Calculations on substitutional selenium on the phosphorus site (site 8 of 8) in ordered In$_{0.375}$Al$_{0.625}$P in Cm, no. 8 (1 in 16) with r²SCAN (remark: doubtful: it includes the strain energy of another functional's geometry) yield a substitutional energy of 0.73 eV.
With GGA-PBEsol, we obtain for ReSb4 in P-1 an average DOS within approximately ±0.4 eV of the Fermi level of 0.395 states/eV per atom.
Calculations on the (001) surface plane of ordered Sn$_{0.5}$Ge$_{0.5}$O$_2$ in P-42$_1$m, no. 113 (18.3 Å film) with AM05 (remark: doubtful: it includes the strain energy of another functional's geometry) yield a surface energy per unit area of 2.16 J m⁻².
With GGA-PBE, we obtain for C substituting for N (next to 4 Ta and 2 W) in TaWN2 in Pmc21 (12.5% C) an average DOS within approximately ±0.4 eV of the Fermi level of 0.333 states/eV per atom.